First-principles data

Crystal  Space group  Case  Method  Remark  Result
AlAs  -  Mo<sub>Al</sub> center, 1 × 10^20 defects per cm^3, each with charge +1 and 2 unpaired electrons, no phonon scattering by free carriers  PBEsol (partly with r²SCAN force constants) + T-matrix and Boltzmann transport  the same calculation in r2SCAN missed its lab check on dopants that give free carriers; the defect's scattering is probably a little low; leaves out scattering by the defect's spin or reorientation  phonon thermal conductivity at room temperature with mean free paths limited to 20 nm by boundary scattering 6.16 W/(m·K); phonon thermal conductivity at room temperature with mean free paths limited to 100 nm by boundary scattering 12.3 W/(m·K); phonon thermal conductivity at room temperature with mean free paths limited to 1000 nm by boundary scattering 22.0 W/(m·K)
aqueous cleavage of the Ge-F bond of [GeF5-F]²⁻ by OH⁻  -  microsolvated by 3 additional H2O, c(etchant) = 1 mol/L, dissociative path  ωB97M-V/SMD//B3LYP-D4  this method missed its lab check; no saddle was found, so a constrained structure stands in for it; continuum solvation is poor at so high a charge  Gibbs energy of the first transition state relative to the separated reactants (Ge-F breaks, 25 °C) 139.0 kJ/mol; Gibbs free energy of TS2 (Ge–O bond formation with H transfer) relative to the separated reactants at 25 °C 142.7 kJ/mol
Cu  Fm-3m, no. 225  Ta_Cu-H_i pair, 108-site cell, d<sub>pair</sub> = 4.05 Å, 1 host neighbor in common, CN(H–Cu) = 6  r2SCAN  -  minimum H-Cu distance 1.80 Å
ScNiP  Pnma, no. 62  at the r2SCAN equilibrium geometry, lattice constants ordered b < a < c  LAK + Boltzmann transport with a constant mean free path  not checked against measurements; its Fermi surface is small, so slight doping could change this greatly  three-axis-averaged transverse orbital Δρ/ρ(0) at Bℓ = 100 T nm (ℓ the mean free path) 7.7 %; three-axis-averaged transverse orbital Δρ/ρ(0) at Bℓ = 1000 T nm (ℓ the mean free path) 260 %; orbital Δρ<sub>∥</sub>/ρ<sub>0</sub> averaged over three axes at Bℓ = 100 T·nm 1.5 %; orbital Δρ<sub>∥</sub>/ρ<sub>0</sub> averaged over three axes at Bℓ = 1000 T·nm 20 %
metathesis reaction MoO<sub>2</sub>I<sub>2</sub> + AlH(CH<sub>3</sub>)<sub>2</sub> → MoH(O)<sub>2</sub>I + Al(CH<sub>3</sub>)<sub>2</sub>I in the gas phase  -  -  ωB97M-V//ωB97X-D3(BJ)  not checked against measurements  Δ<sub>r</sub>H(298 K) -35.9 kJ/mol; reaction Gibbs energy Δ<sub>r</sub>G at 100 °C and 1 bar -40.2 kJ/mol; reaction Gibbs energy Δ<sub>r</sub>G at 200 °C and 1 bar -41.5 kJ/mol; reaction Gibbs energy Δ<sub>r</sub>G at 300 °C and 1 bar -42.8 kJ/mol; reaction Gibbs energy Δ<sub>r</sub>G at 400 °C and 1 bar -44.2 kJ/mol
the Σ3 (77-5)/(-1 -1 11)[1-10] asymmetric tilt grain boundary in rock-salt TiN  -  -  RPBE  not checked against measurements  γ<sub>GB</sub> 2.064 J/m2
amorphous In-Ga-Zn oxide (In:Ga:Zn = 2:2:1)  -  O atom (bonded to 2 Ga and 1 Zn at 1.82 to 2.04 Å), defect-free, quenched sample 4  r2SCAN  such values missed their lab check; a learned potential made the glass  ¹⁷O quadrupolar coupling constant C_Q 6.12 MHz; electric field gradient asymmetry parameter 0.32
Si dangling bond (backed by two N and one O) with added F near the interface of Si4O5N2 on Si(001)  -  depth in a-Si<sub>4</sub>O<sub>5</sub>N<sub>2</sub> = 1.9 Å, relative to interface 1  r2SCAN  one site in one model; the site was built around H, so may be tight; a lower structure may be missing; not checked against measurements  binding energy (positive if bound) relative to interstitial F 4.7 Å into the amorphous Si4O5N2 (Fermi level at the VBM of Si) 2.63 eV; binding energy (positive if bound) relative to interstitial F 4.7 Å into the amorphous Si4O5N2 (Fermi level at mid-gap of Si) 2.63 eV; binding energy (positive if bound) relative to interstitial F 4.7 Å into the amorphous Si4O5N2 (Fermi level at the CBM of Si) 2.56 eV
gaseous SnCl4(SMe2)  -  name: tetrachloro(dimethyl sulfide)tin  binary-encounter-Bethe (BEB) theory on Hartree-Fock orbitals with an ωB97M-V threshold  not checked against measurements  total electron ionization cross section at 12 eV 0.323 Å²; total electron ionization cross section at 15 eV 2.70 Å²; total electron ionization cross section at 20 eV 8.45 Å²; total electron ionization cross section at 30 eV 16.4 Å²; total electron ionization cross section at 50 eV 22.9 Å²; total electron ionization cross section at 70 eV 24.0 Å²
a-InGaZnO (In:Ga:Zn = 1:1:4)  -  Zn atom (bonded to 4 O; to 5 O without the defect; 2.70 Å from the defect) at an O vacancy (charge +2; the missing O was bonded to 1 In and 3 Zn; nearest metals In at 1.6 Å, Zn at 2.5 Å, Zn at 2.5 Å, Zn at 2.7 Å and Ga at 3.0 Å)  r2SCAN  such values missed their lab check; a learned potential made the glass  C_Q(⁶⁷Zn) 23.8 MHz; electric field gradient asymmetry parameter 0.81
shorted MFM stack of RuAl(110)/o-Hf<sub>0.5</sub>Zr<sub>0.5</sub>O<sub>2</sub>(001) (Pca21)/RuAl(110)  -  6 cation planes thick, ordered alloy, CsCl-type RuAl strained to fit the film, abrupt single-domain model, polarization counted from cubic fluorite, at the interface that the polarization points toward  r²SCAN+rVV10  not checked against measurements; the film reconstructed here  area-normalised count of contacts from film zirconium to electrode ruthenium 7.6 per nm²; shortest distance from a film zirconium atom to an electrode ruthenium atom 2.48 Å; average Zr–Ru contact length (Zr in the film, Ru in the electrode) 3.02 Å; area-normalised count of contacts from film hafnium to electrode ruthenium 7.6 per nm²; shortest distance from a film hafnium atom to an electrode ruthenium atom 2.59 Å; average Hf–Ru contact length (Hf in the film, Ru in the electrode) 3.10 Å
Si(111) capped by a monolayer of F, one on each topmost Si  -  etch step F2(g) → F (on a further Si) + F (on its neighbour Si and a further Si), with the surface's Si-Si parted (the first reaction of F2 near the Si-Si back bond of (*Si)3SiF), 1.15 nm² slab cell  r²SCAN+rVV10  -  F···F separation in the transition state, a bond that is broken 1.43 Å; ν<sub>imag</sub> of the transition state (lower bound) 56 cm-1
reaction N2H4* → 2 NH2* on Ir(111) precovered with 1.9 (MeCp) per nm²  -  slab cell with a surface area of 1.61 nm²  harmonic transition-state theory on rev-vdW-DF2  this method missed its lab check on clean surfaces' barriers  decadic logarithm of the forward rate coefficient in s⁻¹ at 200 °C 9.5; decadic logarithm of the forward rate coefficient in s⁻¹ at 300 °C 10.0; decadic logarithm of the forward rate coefficient in s⁻¹ at 400 °C 10.3; log10 of the reverse rate constant in s⁻¹ at 300 °C, per site at unit coverages 1.5
disordered RuO<sub>2</sub> on Ru(0001) with an OH density of 3.8 nm⁻² (ruthenium native-oxide model)  -  tricarbonyl(trimethylenemethane)ruthenium adsorbed on a full inhibitor layer of acetic acid (bound by AcOH + OH* → C2H3O2* + H2O; 3.8 per nm²), in-plane cell area 1.57 nm²  transition-state theory on optB88-vdW//r²SCAN+rVV10  not checked against measurements; its electronic state is in doubt; one patch of a glass that a learned potential made; with estimated vibrations  Arrhenius E<sub>a</sub> for molecular desorption at 250 °C 0.90 eV; log10 of the molecular desorption rate constant in s⁻¹ at 150 °C 6.8; log10 of the molecular desorption rate constant in s⁻¹ at 250 °C 8.9; log10 of the molecular desorption rate constant in s⁻¹ at 350 °C 10.3
aqueous reaction HF + [B(OH)3(OSiH3)]⁻ → [BF(OH)3]⁻ + SiH3(OH)  -  un-ionized molecules at 1 M in pure water, without explicit solvation  ωB97M-V/SMD//B3LYP-D4  ωB97M-V favors borates' fluorination far too much, to judge by measurements; the continuum hydrates HF too weakly; continuum solvation is poor at so high a charge  Gibbs free energy of reaction at 25 °C -49.6 kJ/mol; reaction energy (electronic, no ZPE or thermal corrections) -43.1 kJ/mol
bare Ru(0001)  -  reaction [CH3O3S]* + Ru(tmm)(CO)3 → [CH3O3S]Ru(tmm)(CO)2* + CO (Ru(tmm)(CO)3 = tricarbonyl(trimethylenemethane)ruthenium) at a full inhibitor layer of methanesulfonic acid (bound by MeSO3H → CH3SO3* + ½ H2; 5.7 per nm²), less one molecule per cell,, 1.57 nm² cell  optB88-vdW//r²SCAN+rVV10  not checked against measurements  saddle-point energy relative to the isolated reactants 0.59 eV; energy barrier with respect to the adsorbed state 1.38 eV; reaction energy with the products still adsorbed, referenced to the separated reactants 0.05 eV; reaction energy between isolated reactants and isolated products 0.51 eV
free-standing θ-Al<sub>2</sub>O<sub>3</sub>(001) slab (C2/m) with 6 cation layers  -  indexed on a 11.8 × 2.9 × 5.6 Å cell, 2×1 cell, with 2 × (O replaced by 2 F) on each face per 34 Å² cell  r²SCAN+rVV10  not checked against measurements  cation layer 1–2 spacing change vs. bulk (layer 1 at surface, avg. of both sides) 0.4 %; cation layer 2–3 spacing change vs. bulk (layer 1 at surface, avg. of both sides) 0.2 %; cation layer 3–4 spacing change vs. bulk (layer 1 at surface, avg. of both sides) 0.0 %
one additional F atom incorporated in an amorphous Ta<sub>4</sub>N<sub>5</sub> matrix  -  mean over sampled cells, zero-point vibrations neglected  PBEsol on rescaled r²SCAN geometries  not checked against measurements; a most stable site has a host atom moved to another place, and a lower one may have been missed; a learned potential made the glass  energy of solution per solute atom at the most favorable site with respect to gas-phase F<sub>2</sub> -4.09 eV
the gas-phase dissociation Ti(SH)2⁺ → Ti(SH) + SH⁺  -  -  ωB97M-V//ωB97X-D3(BJ)  not checked against measurements  ΔE of dissociation at 0 K 6.57 eV
Al3Sc  Pm-3m  dissolved Hf, rich limits set by the pure elements or spontaneous vacancies, ignoring other compounds  r2SCAN  this method missed its lab check; this route is in doubt  Al-rich equilibrium activation enthalpy of diffusion via V_Al, with its most stable site as the zero of energy 5.62 eV; equilibrium E<sub>a</sub> for Al-vacancy-assisted diffusion from the ground-state site, Sc-rich 2.34 eV
isolated Sb atom on defective free-standing ML 1T-HfS<sub>2</sub> (one V_S, upper S sublayer)  -  -  r²SCAN+rVV10  not checked against measurements; may not be converged  penetration barrier from above, relative to the landing site 4.75 eV; through-sheet diffusion barrier from below, starting at the landing site 1.94 eV
formation of the OH⁻ fragment ion from gas-phase SnO(OH)<sub>2</sub>⁻ by neutral loss of SnO(OH)  -  -  ωB97M-V//ωB97X-D3(BJ)  not checked against measurements  ΔE of dissociation at 0 K 3.34 eV
reactant complex of the gas-phase protolysis WH2Cp2 + HCl → WHCp2Cl + H2  -  calculated as a singlet  PW6B95-D3(BJ)//ωB97X-D3(BJ)  not checked against measurements  ΔH_298 with respect to the isolated reactants -33.5 kJ/mol
amorphous indium zinc oxide with an atomic In:Zn ratio of 1:3  -  O atom (bonded to 2 In and 2 Zn; 2.85 Å from the defect) at interstitial H (charge -1; as H on metal; nearest metals Zn at 1.6 Å, Zn at 1.9 Å, In at 2.9 Å, Zn at 3.0 Å and Zn at 3.0 Å)  LAK on r²SCAN geometries  such values missed their lab check; a learned potential made the glass; usually not the lowest form at this charge; the sign means little, as η is near 1  ¹⁷O quadrupolar coupling constant C_Q -1.77 MHz
β-Si<sub>3</sub>N<sub>4</sub>(0001) (NH<sub>2</sub>: 6.0 nm⁻², NH: 6.0 nm⁻²)  -  band of the rock of CH3 bonded to Si (mixed with the antisymmetric Si-C stretch of CH3 bonded to Si; skeletal bend at Si bonded to two C and two N; the 2nd highest in wavenumber of 4 such; one mode per cell) at the reacting site after the step N-H* + SiMe3(NMe2) → N-SiMe2(NMe2)* + CH4, 1.5 nm² per periodic cell  r²SCAN+rVV10  the product may have lower forms  portion of the band attributable to the stated motion 36 %
the reaction TiCpCl* → TiCl* + (Cp)* on Si-terminated C49-TiSi2(021) (axes a < c < b)  -  -  r²SCAN+rVV10//rev-vdW-DF2  this method puts whole depositions too far uphill; the surface itself rearranges  energy of reaction with all species adsorbed separately 1.10 eV
a-InGaZnO<sub>4</sub> (cooling rate 3 K/ps)  -  O atom (bonded to 2 In, 1 Ga and 1 Zn at 1.96 to 2.35 Å), defect-free, melt-quenched sample 3  HSE06 on r²SCAN geometries  such values missed their lab check; a learned potential made the glass  ¹⁷O quadrupolar coupling constant C_Q 2.95 MHz
α-quartz SiO<sub>2</sub>  -  N<sub>O</sub>-N<sub>O</sub> complex, charge -1, spin 1/2, about C1 symmetry, nucleus: O with 2 Si at 1.60 to 1.64 Å, 5.05 Å from the atom with the most spin  DD-PBE0 on HSE06 geometries  HSE06, which gave the structure, may spread the hole too far  isotropic hyperfine interaction with the oxygen-17 nucleus -3.69 MHz; ¹⁷O anisotropic HFCC A<sub>aniso</sub> (A∥ = A<sub>iso</sub> + 2A_aniso) -0.75 MHz; quadrupolar coupling constant χ of oxygen-17 -5.39 MHz; site spin magnetisation (Voronoi-cell integration) 0.004 electrons
RuF₄ adsorbed on Al-terminated RuAl(100) precovered with 11.2 F per nm²  -  A = 1.07 nm²  optB88-vdW//rev-vdW-DF2  the same calculation in rev-vdW-DF2 missed its lab check on clean surfaces; the surface itself rearranges; the layer rearranges into a higher form than its reference, and a lower one may exist  binding energy to the surface (negative if bound) -5.28 eV; ΔE<sub>ads</sub> relative to the clean surface (positive = weaker adsorption) 3.34 eV
MoSi<sub>2</sub>  I4/mmm, no. 139  freestanding 3.13 nm (001) film, 24-atomic-layer slab, both surfaces Si-terminated, unrelaxed spacing of 1.29 Å to the subsurface Mo layer, T = 300 K, transport along [010]  PBEsol on rescaled r²SCAN geometries  not checked against measurements  G<sub>ball</sub>/W 7.35 G₀/nm; Sharvin conductance per unit cross section G<sub>Sh</sub>/A 0.183 ×10¹⁵ S/m²; ballistic conductance per unit area normalised by its bulk value 1.55; conductivity relative to bulk at the same constant relaxation time 1.33
elementary step cyclo[C(CHC)CHCHCHCH]* → cyclo[C(CC)CHCHCHCH]* + H* on the Mo(110) surface  -  -  r²SCAN+rVV10//rev-vdW-DF2  the same calculation in rev-vdW-DF2 missed its lab check  transition-state energy relative to the adsorbed reactant 0.79 eV
electron-induced loss of a singly charged oxygen cation from gas-phase NO<sub>2</sub> leaving neutral NO and 2 free electrons  -  -  ωB97M-V//ωB97X-D3(BJ)  not checked against measurements; unsure, as CCSD(T) disagrees  reaction threshold energy from thermochemistry at 0 K 16.89 eV